{"formula": "clean W(110)", "case": "reaction Hf(OtBu)4 → C16H35HfO4* + H* (by C-H scission; Hf(OtBu)4 = tetrakis(tert-butoxo)hafnium) at a full inhibitor layer of pyridine (bound by pyridine → C5H4N* + ½ H2; 4.7 per nm²), less one molecule per cell,, 1.48 nm² cell", "xc": "r2SCAN+rVV10", "remark": "the inhibitors move aside, over an unknown barrier", "Bader partial charge on the reacting W atom in the transition-state structure [e]": 0.28, "Bader partial charge on the reacting C atom in the transition-state structure [e]": -0.25, "Bader partial charge on the reacting H atom in the transition-state structure [e]": -0.19}